Simulation summary

formula, space group, case, theory, remark, result
Ba₄Zr₂Nb₁₀O₁₇F₂, No. 139, -, DFT (r2SCAN), -, heat of formation -2.78 eV/atom
Pd₅CuAu₃In, No. 12, (110) facet, DFT (r2SCAN), -, surface energy 1.29 J/m²
MgMnV₂O₈, No. 12, -, r2SCAN+U, -, V/N 11.6 Å³/atom
LaTiClF₆, No. 194, -, DFT (r2SCAN), -, elastic shear modulus 26 GPa; elastic modulus 71 GPa
monoclinic praseodymium orthoniobate, -, -, DFT (r2SCAN), -, V/N 13.7 Å³/atom
CoAu7Bi6Sb10, R-3, -, DFT (r2SCAN), -, ρ 10.52 g cm⁻³; formation energy ΔEcp relative to the most competing phases 43 meV per atom; cohesion energy 2.84 eV/atom; density of states at the Fermi level 0.47 per eV per atom
Cs2B3C13, P6/mmm, -, DFT (r2SCAN), -, V/N 15.2 Å³/atom
Mn8Si2B3, Pmmn, -, DFT (r2SCAN), -, bulk modulus B 153 GPa
SnGeTeS, R3m, -, DFT (r2SCAN), -, V/N 27.1 Å³/atom
BeAu₂O₄, No. 141, (001) facet, r2SCAN+rVV10, -, electron affinity χ from a semilocal functional 6.18 eV; ionisation potential from a semi-local functional 7.68 eV
NaLi₅Zn₆V₅SbO₂₄, No. 1, neutral oxygen vacancy (Vac_O), DFT-PBEsol, -, total magnetic moment change ΔM upon vacancy formation 0.00 μ_B
Ni₅Pt₄, No. 139, (301) facet, DFT (r2SCAN), -, surface energy 1.77 J/m²
HgInAlS₄, No. 82, -, DFT (r2SCAN), -, theoretical band-gap energy 2.08 eV
Ni₃₀OsSi₉, No. 87, -, DFT (r2SCAN), -, bulk modulus B 243 GPa
Ni₁₅CrSi₈O₃₂, No. 12, -, r2SCAN+U, -, ρ 5.27 g cm⁻³
TlGeAsO₆, No. 150, -, G0W0@r2SCAN, -, theoretical Eg (G0W0) 2.65 eV
Na7AgSi4O12, P1, -, DFT (r2SCAN), -, net magnetization 0.00 μB per atom
Hg₅Cd₅Te₂S₈, No. 5, -, r2SCAN+rVV10, -, elastic shear modulus 14 GPa; elastic modulus 40 GPa
Ca₁₆HgSn₁₅O₄₈, No. 146, -, B3LYP, the magnetic order is undecided, net magnetization 0.03 μB per atom
MnBe₂As₂, No. 164, interstitial hydrogen atom (Hᵢ), DFT (r2SCAN), -, binding energy of a single interstitial H atom -1.35 eV; lattice volume expansion due to a single hydrogen interstitial 13.6 Å^3; M_tot(host cell + one H atom) − M_tot(host cell) 1 μ_B
Y₅GaTe₄, No. 12, -, r2SCAN+rVV10, -, V/N 28.5 Å³/atom
BaSrCoUO6, P-1, -, "r2SCAN+U, without spin-orbit coupling, over all directions", or more, CBM effective mass 50.00 m_0
Si2TeSe3, P42nm, -, r2SCAN+rVV10, -, heat of formation -0.33 eV/atom
W7PoO24, P-1, -, r2SCAN+U, -, heat of formation -1.98 eV/atom
BaLaBiBeS₅, No. 19, -, r2SCAN+rVV10, -, ρ 5.20 g cm⁻³; cohesion energy 4.81 eV/atom
K₂NaBiO₄, No. 13, against: water, G0W0@r2SCAN, -, theoretical Eg (G0W0) 3.27 eV
Ba8SnO6, I4/mmm, (001) surface, DFT (r2SCAN), -, "r2SCAN E_ads(CH₄, molecular) -0.09 eV"
RbF, P63/mmc, -, DD-r2SCANH with spin-orbit coupling, -, energy by which the lowest direct gap exceeds the band gap with the DD-r2SCANH functional 0.05 eV
PdInGa, No. 216, (331) facet, DFT (r2SCAN), -, surface energy 0.92 J/m²
Nb6AsSeS6, P-6, -, DFT (r2SCAN), -, V/N 20.4 Å³/atom
Zr4TlC2Bi3, R-3m, (0001) surface, DFT (r2SCAN), "on (0001), next to Bi and Tl", r2SCAN H₂(g) dissociative chemisorption barrier 1.55 eV; r²SCAN transition state energy for dissociative chemisorption of H₂ 1.55 eV; H₂ dissociated-state energy with the fragments next to each other (r2SCAN meta-GGA) 1.29 eV
BiHf3Si3BO16, P-4m2, (110) surface, r2SCAN+rVV10, -, surface energy 1.33 J/m²